Compound; Symmetry; Theory; Bulk modulus [GPa]; measured
Y4BeS2; Cmcm, no. 63; r2SCAN; 76; -
matlockite-type BaIF; P4/nmm; r2SCAN; 29; bulk modulus = 47 GPa
KDy3S4; P63/mmc, no. 194; r2SCAN; 67; -
Sr2Nb5O9; P4/mmm, no. 123; PBEsol; 198; -
perovskite PrScO3; -; r2SCAN; 172; -
HfCr2; Fd-3m; PBEsol; 205; -
Ni5CuSi3; P63/mcm; r2SCAN; 214; -
BaHgSe2; Pmc21; r2SCAN; 34; -
Sc4BS3; Cmmm, no. 65; r2SCAN; 104; -
TiIrZn2; Pmmn, no. 59; r2SCAN; 167; -
Ba2Cu2HfSe5; C2/m, no. 12; r2SCAN+rVV10; 54; -
CdInPS; R3m; r2SCAN; 64; -
Ca6GeO8; Fm-3m; r2SCAN; 116; -
Ba4Fe4O11; P1, no. 1; r2SCAN; 102; -
MnGe2Se4; P21/m, no. 11; r2SCAN+rVV10; 32; -
spinel CdRh2O4; -; PBEsol; 186; -
FeIr3; Pm-3m, no. 221; r2SCAN; 306; -
SrLa3MgAlO8; Amm2; r2SCAN; 154; -
HgIn4Te3; P21/m; r2SCAN+rVV10; 42; -
Ti5Si; R32, no. 155; r2SCAN; 129; -
LiRhSi; P4/nmm; r2SCAN; 71; -
YCoBN; P4/nmm; r2SCAN; 207; -
Tb5SnTe4; I4/m, no. 87; r2SCAN+rVV10; 67; -
Sm2GaTe; Cmcm, no. 63; r2SCAN; 64; -